formula & case & theory & remark & result \\
\hline
non-crystalline HfO2 with 6.7 surface OH groups per square nanometer & tetrakis(ethylmethylamido)hafnium adsorbed on a full inhibitor layer of butylphosphonic acid (bound by BuPO3H2 + OH* → PC4H10O3* + H2O; 3.3 per nm²), supercell area of 1.19 nm² & transition-state theory on r2SCAN+rVV10 & not checked against measurements; one patch of a glass that a learned potential made; with estimated vibrations & log10 of the rate constant of molecular desorption in s⁻¹ (150 °C) 12.3 \\
aqueous [FeF2(OH)(H2O)3] & distorted octahedral, sextet & ωB97M-V/SMD//B3LYP-D4 with no outer waters & - & HOMO energy -10.513 eV; LUMO energy (may be a diffuse state) -0.364 eV; continuum solvation energy -229.4 kJ/mol; dipole moment 16.85 D \\